According to GFN1-xTB (tight binding), 3R-NbS₂ (R3m, rhombohedral) (remark: doubtful: it relaxed to a cell whose proportions differ from the given one's by over 8%) has a volume of 16 Å^3/atom. According to DFT-r2SCAN, Zr₄O (Pm3̄m, cubic) has a volume of 19 Å^3/atom. At the DFT (LDA) level, CsTlGeCl₅Br (Imm2, orthorhombic) shows a volume of 25 Å^3/atom. At the DFT-HSE06 level, B₄PBiSb₂ (R3m, rhombohedral) shows a volume of 17 Å^3/atom. At the DFT-PBEsol level, RuAsSe (P21/c) shows a volume of 17 Å^3/atom. At the DFT-PBEsol level, RbAlBr₅Cl (P1, triclinic) shows a volume of 37 Å^3/atom. According to BLYP, Ag₂CdGeSe₂Te₂ (C2, monoclinic) has a volume of 32 Å^3/atom. At the DFT-PBEsol level, LaPd₄Zn (Cmmm, orthorhombic) ((100) biaxial strain, ε = -1.5%) shows a volume of 17 Å^3/atom.